DFT results

Task: estimate the r²SCAN+D3(BJ) result for GaSeF in Pnnm.
Answer: formation energy -1.58 eV per atom

Q: What does DFT-PBEsol give for a Na_Mg center (site 2 of 4) in Mg4Cd4Se5Te3 in Pm (1 in 8) (remark: doubtful)?
A: The net spin moment of the cell is 0.394 μB and the largest spin moment on one atom is 0.037 μB.

Q: What does rVV10 give for W substituting for Si (site 2 of 2) in SiSe2 in P21/c (1 in 8)?
A: The substitution energy is 2.06 eV.

Task: estimate the v2-sregTM result for Nb2Rh9Zn in P4/mmm.
Answer: density of states within about 0.4 eV of the Fermi level 0.826 states/eV per atom